Compound, System, Functional, Remark, Result
hydroxylated α-cristobalite SiO2(101) with 4.9 single silanols per nm², "reaction O-H* + SiMe3Cl + NH3 → O-SiMe3* + NH3·HCl (first ligand exchange), A = 1.63 nm² per surface cell", rev-vdW-DF2//r2SCAN+rVV10, r2SCAN+rVV10 missed its lab check on barriers; a higher saddle may lie on the way; the saddle covers only a later part of the step, activation barrier (from the start of the path) 1.16 eV; transition-state energy (relative to the separated reactants) -0.40 eV; reverse barrier (from the adsorbed products) 1.23 eV
"Si(100)-(2×1), with one NH2 and one H on each dimer, and every NH2 on the same side of the row", "reaction N-H* + AlMe2(OiPr) → N-AlMe(OiPr)* + CH4 (first ligand exchange), 1.18 nm² cell", rev-vdW-DF2//r2SCAN+rVV10, r2SCAN+rVV10 missed its lab check on barriers, activation barrier (from the adsorbed state) 1.09 eV; transition-state energy (relative to the separated reactants) -0.40 eV; reverse barrier (from the adsorbed products) 1.14 eV